DFT results

compound	space group	method	result
tetragonal Y2RuGa	P4/mmm	r²SCAN	imaginary dielectric function ε_2 (interband only) at 3 eV 15; imaginary dielectric function ε_2 (interband only) at 5 eV 8.2
trigonal MgAg3Ga7	P3m1	r²SCAN	imaginary dielectric function ε_2 (interband only) at 0.5 eV 248; imaginary dielectric function ε_2 (interband only) at 0.75 eV 127; imaginary dielectric function ε_2 (interband only) at 1 eV 63; imaginary dielectric function ε_2 (interband only) at 1.25 eV 41; imaginary dielectric function ε_2 (interband only) at 1.5 eV 32; imaginary dielectric function ε_2 (interband only) at 2 eV 23
orthorhombic YSn	Pnma	r²SCAN	imaginary dielectric function ε_2 (interband only) at 0.5 eV 17; imaginary dielectric function ε_2 (interband only) at 0.75 eV 28; imaginary dielectric function ε_2 (interband only) at 1 eV 24; imaginary dielectric function ε_2 (interband only) at 1.25 eV 13; imaginary dielectric function ε_2 (interband only) at 1.5 eV 12; imaginary dielectric function ε_2 (interband only) at 2 eV 16
tetragonal U3Si2C2	I4/mmm	r²SCAN	imaginary dielectric function ε_2 (interband only) at 3 eV 14; imaginary dielectric function ε_2 (interband only) at 5 eV 10